Calculated properties

Y$_{3}$Al (Immm) by r2SCAN meta-GGA → mean atoms-in-molecules (AIM) basin volume for Y 23.1 Å3, mean atoms-in-molecules (AIM) basin volume for Al 39.2 Å3
ScVO$_{2}$Br$_{2}$ (Pmm2) by r²SCAN+U+rVV10 → mean atoms-in-molecules (AIM) basin volume for Sc 9.0 Å3, mean atoms-in-molecules (AIM) basin volume for V 9.1 Å3, mean atoms-in-molecules (AIM) basin volume for O 13.2 Å3, mean atoms-in-molecules (AIM) basin volume for Br 35.0 Å3
V$_{4}$Zn$_{5}$ (I4/mmm) by r2SCAN meta-GGA → mean atoms-in-molecules (AIM) basin volume for V 12.3 Å3, mean atoms-in-molecules (AIM) basin volume for Zn 14.8 Å3
C4H4BrKN2O3 (P21/c) by r²SCAN+rVV10 → mean atoms-in-molecules (AIM) basin volume for K 20.2 Å3, mean atoms-in-molecules (AIM) basin volume for C 5.6 Å3, mean atoms-in-molecules (AIM) basin volume for O 18.5 Å3, mean atoms-in-molecules (AIM) basin volume for N 14.3 Å3, mean atoms-in-molecules (AIM) basin volume for H 4.0 Å3, mean atoms-in-molecules (AIM) basin volume for Br 40.5 Å3
WNiRh (Imm2) by r2SCAN meta-GGA → mean atoms-in-molecules (AIM) basin volume for W 13.7 Å3, mean atoms-in-molecules (AIM) basin volume for Ni 11.2 Å3, mean atoms-in-molecules (AIM) basin volume for Rh 15.0 Å3
MoCrAl$_{2}$B$_{2}$ (Amm2) by r2SCAN meta-GGA → mean atoms-in-molecules (AIM) basin volume for Mo 16.3 Å3, mean atoms-in-molecules (AIM) basin volume for Cr 11.8 Å3, mean atoms-in-molecules (AIM) basin volume for Al 9.5 Å3, mean atoms-in-molecules (AIM) basin volume for B 9.1 Å3
NASICON Na$_{4}$Zr$_{2}$Si$_{3}$O$_{12}$ by r2SCAN meta-GGA → mean atoms-in-molecules (AIM) basin volume for Na 9.1 Å3, mean atoms-in-molecules (AIM) basin volume for Zr 10.0 Å3, mean atoms-in-molecules (AIM) basin volume for Si 2.8 Å3, mean atoms-in-molecules (AIM) basin volume for O 17.1 Å3
K2Cu2ThSe4 (C2/m) by r²SCAN+rVV10 → mean atoms-in-molecules (AIM) basin volume for K 21.3 Å3, mean atoms-in-molecules (AIM) basin volume for Cu 14.6 Å3, mean atoms-in-molecules (AIM) basin volume for Th 21.3 Å3, mean atoms-in-molecules (AIM) basin volume for Se 33.6 Å3
CuGaCr$_{4}$Se$_{8}$ (F$\bar{4}$3m) by r2SCAN meta-GGA → mean atoms-in-molecules (AIM) basin volume for Cu 15.5 Å3, mean atoms-in-molecules (AIM) basin volume for Ga 15.1 Å3, mean atoms-in-molecules (AIM) basin volume for Cr 10.7 Å3, mean atoms-in-molecules (AIM) basin volume for Se 27.0 Å3
BaSrBi$_{2}$O$_{6}$ (P2$_{1}$) by r2SCAN meta-GGA → mean atoms-in-molecules (AIM) basin volume for Ba 24.0 Å3, mean atoms-in-molecules (AIM) basin volume for Sr 17.0 Å3, mean atoms-in-molecules (AIM) basin volume for Bi 14.9 Å3, mean atoms-in-molecules (AIM) basin volume for O 15.0 Å3
C$_{7}$H$_{4}$O$_{2}$SZn (C2/c) by r²SCAN+rVV10 → mean atoms-in-molecules (AIM) basin volume for Zn 11.3 Å3, mean atoms-in-molecules (AIM) basin volume for H 7.2 Å3, mean atoms-in-molecules (AIM) basin volume for C 10.5 Å3, mean atoms-in-molecules (AIM) basin volume for O 14.6 Å3, mean atoms-in-molecules (AIM) basin volume for S 25.1 Å3
Ni$_{12}$Zn$_{3}$Ga (P4/mmm) by r2SCAN meta-GGA → mean atoms-in-molecules (AIM) basin volume for Ni 11.2 Å3, mean atoms-in-molecules (AIM) basin volume for Zn 10.4 Å3, mean atoms-in-molecules (AIM) basin volume for Ga 10.9 Å3
KHg$_{6}$ (Pnma) by r2SCAN meta-GGA → mean atoms-in-molecules (AIM) basin volume for K 21.8 Å3, mean atoms-in-molecules (AIM) basin volume for Hg 29.8 Å3
Y2MgIn (Fm-3m) by r2SCAN meta-GGA → mean atoms-in-molecules (AIM) basin volume for Y 20.4 Å3, mean atoms-in-molecules (AIM) basin volume for Mg 21.6 Å3, mean atoms-in-molecules (AIM) basin volume for In 44.0 Å3
KAs$_{4}$O$_{6}$Br (P6/mmm) by r²SCAN+rVV10 → mean atoms-in-molecules (AIM) basin volume for K 20.6 Å3, mean atoms-in-molecules (AIM) basin volume for As 15.6 Å3, mean atoms-in-molecules (AIM) basin volume for O 15.3 Å3, mean atoms-in-molecules (AIM) basin volume for Br 35.8 Å3
BCAO (P$\bar{1}$) by r²SCAN+U → mean atoms-in-molecules (AIM) basin volume for Ba 23.8 Å3, mean atoms-in-molecules (AIM) basin volume for Co 10.7 Å3, mean atoms-in-molecules (AIM) basin volume for As 7.5 Å3, mean atoms-in-molecules (AIM) basin volume for O 14.7 Å3